Computed values

Q: What does DFT-r2SCAN give for EuZnSn in Pnma, orthorhombic?
A: The enthalpy of formation is -0.62 eV per atom.